Calculations on one impact of a neutral 50 eV Ar atom on pristine Si(100) in the p(2×2) asymmetric-dimer structure (incident at 75° from the normal, on a line that passes 1.56 Å from Si at the top and 1.55 Å from Si 0.7 Å below the top, slab at 0 K, at the moment of the greatest force on the projectile) with r2SCAN+rVV10 on r2SCAN geometries (remark: not checked against measurements; one trajectory, not a mean) yield a potential energy referenced to the undisturbed surface and a distant projectile of 4.11 eV.

With DFT (r2SCAN), we obtain for one impact of a neutral 35 eV Ar atom on rearranged form of amorphous SiO2 with F (incident along the normal, on a line that passes 0.56 Å from F 1.4 Å below the top and 0.92 Å from Si 2.3 Å below the top, slab at 0 K, at the moment of the greatest force on the projectile) (remark: not checked against measurements; one trajectory, not a mean; a learned potential made the glass) a potential energy referenced to the undisturbed surface and a distant projectile of 11.63 eV.